Simulation summary

Task: estimate the r²SCAN+rVV10 result for wurtzite-structure AlN containing 8.33 at.% zinc and 8.33 at.% titanium relative to total cations ((0001) thin film under -2% biaxial strain, one quasirandom Al<sub>40</sub>Zn<sub>4</sub>Ti<sub>4</sub>N<sub>48</sub> supercell).
Answer: mean basal-plane Born effective charge of N (⊥ c) -2.59 e and average cc component of the Born effective charge tensor of N -2.78 e